1. amorphous SiO2 of low density, one Ar atom: r²SCAN+rVV10 (remark: not checked against measurements; the glass is a bond-switching model; in some cells the top is approximate, as no saddle converged) energy barrier for permeation from the gas phase to the highest saddle point on the most favourable path through the glass, median across 5 simulation cells 0.01 eV, gas permeation activation barrier with zero-point vibrational energy (free gas to the highest point on the easiest path through the amorphous matrix, median for 5 cells) 0.02 eV, median migration energy Em of 5 model cells (deepest site to the peak of the lowest-barrier path across the glass) 0.27 eV, E_top − E_site for diffusion, ZPE included (highest point of the easiest path through the glass above the lowest-energy site, 5-cell median) 0.28 eV
2. OSG network (SiCOH) of composition Si30C10O55H30 with a third as many CH3 groups as silicon atoms, one N2 molecule, at one cell's bottleneck, centred 1.83 Å from the nearest atom of the undisturbed glass, closest contact N to H 2.46 Å: r²SCAN on r²SCAN+rVV10 geometries (remark: not checked against measurements; the glass is a bond-switching model) bottleneck energy of the easiest permeation path through the glass, relative to the permeant in vacuum 0.58 eV, activation energy for diffusion, from the most stable site to the top of the easiest path through the glass 0.63 eV
3. low-k organosilicate glass (SiCOH) with a 2:3 CH3:Si ratio (Si27C18O45H54 supercell), one Ar atom, at one cell's bottleneck, centred 1.14 Å from the nearest atom of the undisturbed glass, closest contact Ar to H 2.66 Å: r²SCAN+rVV10 (remark: not checked against measurements; the glass is a bond-switching model) bottleneck energy of the easiest permeation path through the glass, relative to the permeant in vacuum 0.63 eV, activation energy for diffusion, from the most stable site to the top of the easiest path through the glass 0.80 eV, ZPE correction to the permeation barrier 0.02 eV